Calculated properties

| crystal | space group | system | functional | remark | net magnetic moment [μB/atom] |
|---|---|---|---|---|---|
| SrPbNiWO6 | F-43m | - | SCAN | - | 0.20 |
| FeMoSi2(100) | P2_1 | 9.3 Å slab | PBEsol | - | 0.26 |
| RuCoSi2 | P2_1 | - | PBE | - | 0.22 |
| Ta | - | (111) film, ≈10 Å thick, Ta → Fe substitution at the outermost Ta sites | PBE | doubtful | 0.26 |
| Rh | - | (111) film, ≈9 Å thick, Rh → Co substitution at the outermost Rh sites | revPBE | - | 1.35 |
| rutile VO2(100) | P4_2/mnm | 6.8 Å slab | LDA | - | 0.26 |
| Mn3Sn | - | (0001) film, ≈8 Å thick, Mn → Fe substitution at the outermost Mn sites | vdW-DF-C09 | - | 1.35 |
| ZrCoH3(100) | Cmcm | 5.3 Å slab | PBE | - | 0.11 |